Computed values

Formula & System & Functional & Remark & Stable charge with the Fermi level at the VBM of 4H-SiC [e] & Stable charge with the Fermi level at the CBM of 4H-SiC [e] \\
\hline
interstitial C defect in the near-interface region of a SiO2/4H-SiC(11-20) stack & 6.4 Å into the 4H-SiC from interface 1, bonded to 1 C + 2 Si at charge +2, bonded to 1 C + 3 Si at charge -2 & HSE06 hybrid DFT & one site in one model; shallow levels aren't counted & 2 & -2 \\